Formula  Space group  Case  Functional  Remark  [ρ(B) − ρ(0)]/ρ(0) (orbital, B ⊥ J, mean of three axes, Bλ = 100 T nm) [%]  [ρ(B) − ρ(0)]/ρ(0) (orbital, B ⊥ J, mean of three axes, Bλ = 1000 T nm) [%]  Longitudinal orbital MR ratio [ρ(B) − ρ(0)]/ρ(0) at Bℓ = 100 T nm, three-axis mean [%]  Longitudinal orbital MR ratio [ρ(B) − ρ(0)]/ρ(0) at Bℓ = 1000 T nm, three-axis mean [%]
BaPdAs2  Cmcm, orthorhombic  r2SCAN structure, axes c < a < b  r2SCAN + Boltzmann transport with a constant mean free path  not checked against measurements  2.6  56  1.4  24
YPdIn  P-62m, hexagonal  r2SCAN structure  HSE06 + Boltzmann transport with a constant mean free path  not checked against measurements  3.0  59  1.3  19